Simulation summary

When zircon-type O<sub>4</sub>ScV is calculated with DFT (r2SCAN), the average κ<sub>L</sub> at 300 K is 4.426 W/(m·K), the basal-plane (⊥ c) lattice thermal conductivity at T = 300 K is 4.532 W/(m·K), the phonon thermal conductivity along the c-axis at 300 K is 4.213 W/(m·K) and the average κ<sub>L</sub> at 300 K (isotopically pure) is 4.429 W/(m·K).
We ran PET-OMat-S+D3(BJ) (machine-learned potential) on BeZn2Se2Te [P3m1] and found that its average κ<sub>L</sub> at 300 K is 18.01 W/(m·K), its basal-plane (⊥ c) lattice thermal conductivity at T = 300 K is 19.79 W/(m·K), its phonon thermal conductivity along the c-axis at 300 K is 14.45 W/(m·K) and its average κ<sub>L</sub> at 300 K (isotopically pure) is 19.27 W/(m·K).
When AgP<sub>2</sub>Se<sub>2</sub>Tl<sub>3</sub> [P-4m2] is calculated with DFT (PBEsol) (remark: doubtful), the average κ<sub>L</sub> at 300 K is 2.689 W/(m·K), the basal-plane (⊥ c) lattice thermal conductivity at T = 300 K is 3.010 W/(m·K) and the average κ<sub>L</sub> at 300 K (isotopically pure) is 2.699 W/(m·K).
We ran DFT (r2SCAN) on N<sub>2</sub>SiZn [R3m] (pressurized to 9 GPa) and found that its average κ<sub>L</sub> at 300 K is 74.70 W/(m·K), its basal-plane (⊥ c) lattice thermal conductivity at T = 300 K is 83.85 W/(m·K), its phonon thermal conductivity along the c-axis at 300 K is 56.40 W/(m·K) and its average κ<sub>L</sub> at 300 K (isotopically pure) is 89.70 W/(m·K).
We ran PET-MAD-S 1.6 (machine-learned potential) on AgAlSe<sub>2</sub> [P4<sub>2</sub>/m] and found that its average κ<sub>L</sub> at 300 K is 1.373 W/(m·K), its basal-plane (⊥ c) lattice thermal conductivity at T = 300 K is 0.641 W/(m·K), its phonon thermal conductivity along the c-axis at 300 K is 2.837 W/(m·K) and its average κ<sub>L</sub> at 300 K (isotopically pure) is 1.391 W/(m·K).
We ran PET-OMat-S (machine-learned potential) on AuS<sub>2</sub>Y [R-3m] and found that its average κ<sub>L</sub> at 300 K is 4.044 W/(m·K), its basal-plane (⊥ c) lattice thermal conductivity at T = 300 K is 3.541 W/(m·K), its phonon thermal conductivity along the c-axis at 300 K is 5.051 W/(m·K) and its average κ<sub>L</sub> at 300 K (isotopically pure) is 4.050 W/(m·K).
We ran PET-OMat-S+D3(BJ) (machine-learned potential) on Mg<sub>4</sub>O<sub>5</sub>Zn [I4/mmm] ((001) biaxial strain, ε = +2.4%) and found that its average κ<sub>L</sub> at 300 K is 13.16 W/(m·K), its basal-plane (⊥ c) lattice thermal conductivity at T = 300 K is 14.02 W/(m·K) and its average κ<sub>L</sub> at 300 K (isotopically pure) is 13.52 W/(m·K).
When delafossite CuInO<sub>2</sub> [R-3m] (+0.5% axial strain in the [0001] direction) is calculated with PET-MAD-S 1.6+D3(BJ) (machine-learned potential), the average κ<sub>L</sub> at 300 K is 17.09 W/(m·K), the basal-plane (⊥ c) lattice thermal conductivity at T = 300 K is 14.18 W/(m·K), the phonon thermal conductivity along the c-axis at 300 K is 22.91 W/(m·K) and the average κ<sub>L</sub> at 300 K (isotopically pure) is 17.39 W/(m·K).
When Mg3Zn3SeTe5 [P3m1] is calculated with PET-MAD-S 1.6 (machine-learned potential), the average κ<sub>L</sub> at 300 K is 5.518 W/(m·K), the basal-plane (⊥ c) lattice thermal conductivity at T = 300 K is 5.853 W/(m·K), the phonon thermal conductivity along the c-axis at 300 K is 4.848 W/(m·K) and the average κ<sub>L</sub> at 300 K (isotopically pure) is 5.680 W/(m·K).
We ran PET-MAD-S 1.6+D3(BJ) (machine-learned potential) on As<sub>2</sub>Ga<sub>3</sub>P [I-4m2] ((001) biaxial strain, ε = +1.2%) and found that its average κ<sub>L</sub> at 300 K is 30.93 W/(m·K), its basal-plane (⊥ c) lattice thermal conductivity at T = 300 K is 34.32 W/(m·K) and its average κ<sub>L</sub> at 300 K (isotopically pure) is 31.55 W/(m·K).
When CuGaSSe [I2<sub>1</sub>2<sub>1</sub>2<sub>1</sub>] is calculated with PET-MAD-S 1.6 (machine-learned potential), the average κ<sub>L</sub> at 300 K is 5.412 W/(m·K) and the average κ<sub>L</sub> at 300 K (isotopically pure) is 5.450 W/(m·K).
We ran DFT (r2SCAN) on CdHg<sub>2</sub>S<sub>3</sub> [P3m1] (remark: doubtful) and found that its average κ<sub>L</sub> at 300 K is 1.126 W/(m·K), its basal-plane (⊥ c) lattice thermal conductivity at T = 300 K is 1.234 W/(m·K) and its average κ<sub>L</sub> at 300 K (isotopically pure) is 1.133 W/(m·K).
We ran PET-MAD-S 1.6 (machine-learned potential) on GaAl3N4 [P-43m] (+1.5% biaxial strain in the (001) plane) and found that its average κ<sub>L</sub> at 300 K is 110.0 W/(m·K), its basal-plane (⊥ c) lattice thermal conductivity at T = 300 K is 111.7 W/(m·K), its phonon thermal conductivity along the c-axis at 300 K is 106.5 W/(m·K) and its average κ<sub>L</sub> at 300 K (isotopically pure) is 114.9 W/(m·K).
When Al<sub>4</sub>GaN<sub>5</sub> [R3m] (pressurized to 2 GPa) is calculated with DFT (r2SCAN), the average κ<sub>L</sub> at 300 K is 145.1 W/(m·K), the basal-plane (⊥ c) lattice thermal conductivity at T = 300 K is 184.4 W/(m·K) and the average κ<sub>L</sub> at 300 K (isotopically pure) is 150.8 W/(m·K).
We ran PET-MAD-S 1.6+D3(BJ) (machine-learned potential) on normal spinel Al<sub>2</sub>MgO<sub>4</sub> ((111) biaxial strain, ε = -2.4%) and found that its average κ<sub>L</sub> at 300 K is 44.74 W/(m·K), its basal-plane (⊥ c) lattice thermal conductivity at T = 300 K is 44.03 W/(m·K), its phonon thermal conductivity along the c-axis at 300 K is 46.14 W/(m·K) and its average κ<sub>L</sub> at 300 K (isotopically pure) is 45.45 W/(m·K). When unstrained Al2MgO4 (Fd-3m) is measured, the thermal conductivity is 15 W/(m K) (ceramic). When unstrained Al2MgO4 (spinel, Fd-3m) is measured, the thermal conductivity is 14.6 W/(m K) (298 K) and the thermal conductivity is 14.6 W/(m K) (300 K).
When HgMgTe<sub>2</sub> [P-4m2] is calculated with PET-OMAD-S (machine-learned potential), the average κ<sub>L</sub> at 300 K is 0.785 W/(m·K), the basal-plane (⊥ c) lattice thermal conductivity at T = 300 K is 0.885 W/(m·K), the phonon thermal conductivity along the c-axis at 300 K is 0.585 W/(m·K) and the average κ<sub>L</sub> at 300 K (isotopically pure) is 0.790 W/(m·K).
When GeSi<sub>3</sub>Sn<sub>2</sub> [I-4m2] is calculated with DFT (PBEsol) (remark: doubtful: two programs disagree under PBEsol), the average κ<sub>L</sub> at 300 K is 42.54 W/(m·K), the basal-plane (⊥ c) lattice thermal conductivity at T = 300 K is 46.49 W/(m·K) and the average κ<sub>L</sub> at 300 K (isotopically pure) is 51.73 W/(m·K).
We ran PET-MAD-S 1.6 (machine-learned potential) on FLaTe [R-3m] and found that its average κ<sub>L</sub> at 300 K is 2.212 W/(m·K), its basal-plane (⊥ c) lattice thermal conductivity at T = 300 K is 2.313 W/(m·K), its phonon thermal conductivity along the c-axis at 300 K is 2.013 W/(m·K) and its average κ<sub>L</sub> at 300 K (isotopically pure) is 2.223 W/(m·K).
When AlBN<sub>2</sub> [R3m] is calculated with PET-OMat-S (machine-learned potential), the average κ<sub>L</sub> at 300 K is 23.55 W/(m·K), the basal-plane (⊥ c) lattice thermal conductivity at T = 300 K is 18.14 W/(m·K), the phonon thermal conductivity along the c-axis at 300 K is 34.37 W/(m·K) and the average κ<sub>L</sub> at 300 K (isotopically pure) is 23.77 W/(m·K).
We ran PET-MAD-S 1.6 (machine-learned potential) on AsRhS [Pca2<sub>1</sub>] and found that its average κ<sub>L</sub> at 300 K is 32.48 W/(m·K) and its average κ<sub>L</sub> at 300 K (isotopically pure) is 32.56 W/(m·K).
We ran PET-MAD-S 1.6+D3(BJ) (machine-learned potential) on antifluorite Na2Se [Fm-3m] and found that its average κ<sub>L</sub> at 300 K is 5.878 W/(m·K) and its average κ<sub>L</sub> at 300 K (isotopically pure) is 5.963 W/(m·K).
We ran DFT (PBEsol) on BiLi<sub>6</sub>Sb [Pmmn] (2/2 SL) and found that its average κ<sub>L</sub> at 300 K is 1.877 W/(m·K) and its average κ<sub>L</sub> at 300 K (isotopically pure) is 1.889 W/(m·K).
We ran PET-OMAD-S+D3(BJ) (machine-learned potential) on MgZnSi2N4 [I-4] and found that its average κ<sub>L</sub> at 300 K is 38.62 W/(m·K), its basal-plane (⊥ c) lattice thermal conductivity at T = 300 K is 39.69 W/(m·K), its phonon thermal conductivity along the c-axis at 300 K is 36.49 W/(m·K) and its average κ<sub>L</sub> at 300 K (isotopically pure) is 41.29 W/(m·K).
We ran PET-OMAD-S (machine-learned potential) on CGa<sub>4</sub>N<sub>2</sub>O [I-42m] and found that its average κ<sub>L</sub> at 300 K is 50.28 W/(m·K), its basal-plane (⊥ c) lattice thermal conductivity at T = 300 K is 49.96 W/(m·K), its phonon thermal conductivity along the c-axis at 300 K is 50.93 W/(m·K) and its average κ<sub>L</sub> at 300 K (isotopically pure) is 52.10 W/(m·K).